First-principles data

## gas-phase reaction Ti(NHMe)(OMe)3 → Ti(OMe)3 + NHMe
a collision-limit estimate on ωB97M(2)//PBE0-D3(BJ) results
remark: not checked against measurements
log₁₀ of the upper-bound high-pressure-limit rate coefficient in s⁻¹ at 200 °C: -15.3
log₁₀ of the upper-bound high-pressure-limit rate coefficient in s⁻¹ at 300 °C: -9.2
log₁₀ of the upper-bound high-pressure-limit rate coefficient in s⁻¹ at 400 °C: -5.0

## Si, interstitial Ni adjacent to a substitutional N impurity, total spin moment of 0 μB in the +1 charge state and 1 μB in the 0 charge state, with a metastable structure in the 0 charge state
DD-r²SCAN results
remark: from an extrapolated curve; such barriers missed their lab check, and real ones can be far lower
classical h⁺ capture barrier (CCD curve crossing, q_initial = 0): 0.01 eV

## cubic In1 P1 (space group F-43m, #216), S_P at the In-core Lomer edge dislocation, Burgers vector 1/2⟨110⟩, line along ⟨110⟩, glide plane (001), core structure: 5/7 ring, one defect per 16.7 Å of line
r2SCAN results
remark: this method missed its lab check in Si; includes the potential of a charged line, which depends on the cell; the crystal between the cell's cores is strongly sheared
Eb to the dislocation (q = +1, Eb > 0 attractive): 0.85 eV

## polar orthorhombic (Pca21) ZrO2 with Ba on 6.25% of the cation sites and Nb on 12.5% of the cation sites, stress-free, one quasi-random Zr26Nb4Ba2O64 cell, uniform polarization reversal through the tetragonal structure
HSE06 on r²SCAN+rVV10 geometries results
remark: not checked against measurements
energy barrier to polarisation reversal, ΔEb: 21.1 meV per formula unit

## zinc-blende GaAs (space group F-43m), interstitial Ti, charge +2, spin 1, about C3v symmetry, nucleus: Ti with 4 Ga at 2.66 to 2.71 Å and 6 As at 2.79 to 2.87 Å, part of the defect and with the most spin
DD-PBE0 on HSE06 geometries results
spin density integrated over the atom's Voronoi cell: 1.530 electrons

## CuCl(110) surface, reaction Cu(N2H4)* + N2H4(g) → Cu(N2H4)2* at a top Cu atom (originally bonded to 3 Cl), A = 1.60 nm² per surface cell
r²SCAN+rVV10 results
remark: not checked against measurements; the whole slab distorted, so it may not be the real surface
reaction energy of the ligand's uptake: -1.30 eV

## gaseous TaCl3(OtBu), name: (tert-butoxo)trichlorotantalum
G0W0@ωB97X-D3(BJ)//ωB97X-D3(BJ) results
remark: not checked against measurements
IE of occupied level 13, numbered from the top with degenerate levels merged: 13.7 eV
IE of occupied level 14, numbered from the top with degenerate levels merged: 14.2 eV
IE of occupied level 15, numbered from the top with degenerate levels merged: 14.8 eV
IE of occupied level 16, numbered from the top with degenerate levels merged: 16.2 eV
IE of occupied level 17, numbered from the top with degenerate levels merged: 16.8 eV
IE of occupied level 18, numbered from the top with degenerate levels merged: 19.3 eV

## SiO2/GaN system (polar GaN orientations), Si atom (bonded to 3 O at 1.58 to 1.60 Å and 1 H at 1.60 Å; bonded to the added H; 1.9 Å into the amorphous SiO2 from the interface at the Ga face (0001) of GaN) at an O vacancy with added H (charge +1; 0.9 Å into the amorphous SiO2 from the interface at the Ga face (0001) of GaN) in a stack
PBEsol ΔSCF on HSE06 geometries results
remark: atoms' shifts narrowly missed their lab check; one small model of the interface; the frozen core made Si's shifts 12% too large in test molecules
Si 2p core-electron binding energy shift (ΔCEBE), zeroed at the interior average of the amorphous SiO2 film without the defect: -0.04 eV
initial-state contribution to the Si 2p core-level shift relative to the mean line position inside defect-free amorphous SiO2: 0.59 eV
final-state shift ΔEFS(Si 2p) vs. the mean line inside a-SiO2 without the defect: -0.63 eV

## orthorhombic Hf1 O2 (space group Pca21, #29), Mg atom occupying a Hf lattice site, total spin moment of 1 μB in the +1 charge state and 0 μB in the 0 charge state, with a metastable structure in the 0 charge state
r2SCAN results
remark: the same atoms are lower as another defect; from an extrapolated curve; such values missed their lab check
relaxation energy in charge state +1, from the equilibrium geometry of charge state 0: 0.87 eV
Huang–Rhys factor in charge state +1, starting from the geometry of charge state 0: 24

## V_O with added N near the a-La2O3/a-SiO2 interface, 1.8 Å from interface 1 on the amorphous La2O3 side
HISS results
remark: one site in one model; shallow levels aren't counted; the passivant doesn't stay bonded at the defect; the defect moves or rebonds away from this site; includes a wider rearrangement of the stack; a more oxidized form may be more stable; its depth differs with its charge
stable charge state at the a-La2O3 VBM: 5 e
stable charge state at the CBM of amorphous La2O3: -1 e

## bare θ-TaN(0001), ending in Ta, C atom (in C2H6Si; bonded to 3 H and Si) of reacted SiMe3Cl (split into C2H6Si (on Ta), CH3 (on Ta) and Cl (on Ta)), coverage = 1.12/nm2
r²SCAN on r²SCAN+rVV10 geometries results
remark: the surface is metastable, as it has a lower form; other products may be lower
Q_Bader of C (ground state): -0.75 e
Bader atomic charge q(C) in the core-hole final state, hole charge counted: -1.36 e
gain in QTAIM electron population of the adsorbate due to the core hole (exaggerates the charge transfer): 0.75

## amorphous Ga-Zn mixed oxide with a molar Ga-to-Zn ratio of 2:1, Ga atom (bonded to 5 O at 1.89 to 2.00 Å), defect-free, melt-quenched sample 8
r2SCAN results
remark: such values missed their lab check; a learned potential made the glass
⁷¹Ga C_Q: 16.4 MHz
quadrupolar asymmetry parameter ηQ: 0.71

## monoclinic ZrO2 (space group P21/c, #14), La atom occupying a Zr lattice site adjacent to a Hf atom occupying a Zr lattice site, charge 0, spin 1/2, about C1 symmetry, nucleus: Zr with 7 O at 2.04 to 2.25 Å, 3.19 Å from the atom with the most spin
r²SCAN on HSE06 geometries results
remark: a lower, rearranged state exists; the isotropic part is numerically unsure by about 3 MHz; the isotropic part lacks core polarization; in a test radical the isotropic part was over 25% off the all-electron value
isotropic hyperfine parameter a for zirconium-91: 4.49 MHz

## the reaction AlH2(Cp)* → AlH(Cp)* + H* on Al-terminated D023-ZrAl3(110)
harmonic transition-state theory on RPBE//rev-vdW-DF2 results
log10(k1/s⁻¹), forward step, T = 200 °C: 10.4
log10(k1/s⁻¹), forward step, T = 300 °C: 11.0
log10(k1/s⁻¹), forward step, T = 400 °C: 11.4
log₁₀(k_−1/s⁻¹), reverse step, per site with θ = 1 for each reacting adsorbate, T = 300 °C: 11.6
log10 of the reaction probability per gas-surface collision at 300 °C: 0.0

## protolysis reaction Al(CH3)2Cl(g) + HN(CH3)2(g) → Al(N(CH3)2)(CH3)Cl(g) + CH4(g)
transition-state theory with Eckart tunneling on ωB97M-V//ωB97X-D3(BJ) results
remark: this method missed its lab check on rates
common logarithm of the limiting high-pressure reaction probability per collision at 100 °C: -7.0
common logarithm of the limiting high-pressure reaction probability per collision at 200 °C: -6.7
common logarithm of the limiting high-pressure reaction probability per collision at 300 °C: -6.5
common logarithm of the limiting high-pressure reaction probability per collision at 400 °C: -6.3

## Hf0.25Zr0.75O2:Sc (Pca2₁, 12.5% cation-site substitution, 3.12% of O sites vacant for charge balance), unstressed, disorder represented by a single Zr21Hf7Sc4O62 quasirandom cell
r²SCAN+rVV10 results
mean static relative permittivity at constant strain: 30.6
static dielectric constant for E ∥ a (long axis), clamped cell: 20.9
κ along b (static, fixed strain): 26.0
κ along the polar axis c (static, fixed strain): 45.1

## hydroxylated α-Al2O3(0001), with 15.3 bridging OH per nm², reaction O-H* + As(NMe2)3 → O-As(NMe2)2* + HNMe2 (first ligand exchange), lateral cell size 1.37 nm²
r²SCAN+rVV10 results
TS bond length of the new H-N bond: 1.08 Å
TS bond length of the new As-O bond: 2.59 Å
TS bond length of the scissile O-H bond: 1.64 Å
TS bond length of the scissile As-N bond: 2.07 Å

## H2S-covered zinc-blende ZnS(110) (one molecule per topmost Zn, degree of dissociation into SH and H equal to 1/3), band of the S-H stretch of SH bonded to Zn (one mode per cell) at the reacting site before the step S-H* + MoO2Cl2 → S-MoO2Cl* + HCl, A_cell = 1.2 nm²
r²SCAN+rVV10 results
bond length averaged over the stretching bonds: 1.344 Å
Cartesian force constant of the bonded pair projected onto the bond axis: 25.0 eV/Å²

## an O vacancy near the interface of amorphous Al2O3 on monolayer MoS2, 4.8 Å into the amorphous Al2O3 from interface 2, at a site bonded to 3 Al
TASK results
remark: one site in one model; a lower structure may be missing; the same calculation in HSE06 missed its lab check
U_eff = E(q+1) + E(q−1) − 2E(q) at q = +1: -0.26 eV

## Ge(111), with one H on each top Ge atom, etch step (*Ge)SiHCl2 + HCl(g) → *GeH + SiHCl3(g) (HCl breaking the last Si-Ge back bond), 1.25 nm² cell
transition-state theory on RPBE//r²SCAN+rVV10 results
remark: r2SCAN+rVV10 missed its lab check on barriers
base-10 logarithm of the reaction rate in s⁻¹ per unoccupied site, starting from the gaseous reactant at 1 Torr and 25 °C: -25.7
base-10 logarithm of the reaction rate in s⁻¹ per unoccupied site, starting from the gaseous reactant at 1 Torr and 250 °C: -13.5
base-10 logarithm of the reaction rate in s⁻¹ per unoccupied site, starting from the gaseous reactant at 1 Torr and 600 °C: -6.9

## free-standing ZrO2 slab (parent phase: monoclinic P21/c, orientation: (001), cation layers: 6), dopants in the second cation layer: 1 Mg for Zr and 1 O vacancy in a bare 2×1 cell of 54 Å²
r²SCAN+rVV10 results
remark: not checked against measurements
solution energy of Mg taking up rock-salt MgO and giving off monoclinic ZrO2: 1.000 eV per Mg
change in vacuum-level discontinuity on dopant incorporation (surface near the dopants minus remote surface): -0.12 eV

## amorphous In-Zn mixed oxide with a molar In-to-Zn ratio of 5:1, In atom (with a share of the trapped electrons; neighbours O at 2.18, 2.25, 2.28, 2.30 and 2.41 Å; nearest metal In at 3.14 Å; 1.65 Å from the defect) at an O vacancy (charge 0; the missing O was bonded to 3 In; nearest metals In at 1.7 Å, In at 1.8 Å, In at 2.1 Å, In at 3.5 Å and In at 3.8 Å)
LAK on r²SCAN geometries results
remark: such values missed their lab check, which had only other elements; a learned potential made the glass; it may ionize in a larger cell
quadrupole coupling constant C_Q of ¹¹⁵In: 127 MHz
quadrupolar asymmetry parameter ηQ: 0.27

## organosilicate glass (SiCOH) with CH3/Si = 1/3 (Si30C10O55H30 model), reaction Si-O + HBr → Si-Br + H-O of one molecule with one Si-O bond, representative scissile bond of 1.63 Å, attacked Si center bearing 3 O and 1 C, departing O 2-fold coordinated by Si with a bond angle of 144°
rev-vdW-DF2 on r²SCAN+rVV10 geometries results
remark: barely checked against measurements; the glass is a bond-switching model; probably about 0.2 eV too low, to judge by coupled cluster on molecules; the attacked bond doesn't fully break; a higher saddle may lie on the way
saddle-point energy (isolated molecule + pristine glass taken as zero): 1.52 eV
reaction barrier measured from the molecule's most stable state beside the bond: 1.47 eV

## HCO adsorbed on Ru(0001) with a precoverage of 5.9 C2H5 nm⁻², lateral cell area: 1.02 nm²
rev-vdW-DF2 results
remark: the layer rearranges into a higher form than its reference, and a lower one may exist; an adsorbed state may be short-lived
net atoms-in-molecules (AIM) charge of the adsorbate: -0.64 e
change in surface work function after adsorption: 0.22 eV
highest harmonic vibrational frequency of the adsorbate: 2855 cm⁻¹